PbTa4O11 (R32, no. 155) by r2SCAN shifted to the HSE06 gap -> index of refraction at 589 nm for light polarized perpendicular to the c-axis 2.27, index of refraction along c at a wavelength of 589 nm 2.34
Y4Bi2AsSe (P2/m, no. 10) by r2SCAN+rVV10 -> average Bader charge of Y 1.73 e, average Bader charge of Bi -1.70 e, average Bader charge of As -1.95 e, average Bader charge of Se -1.56 e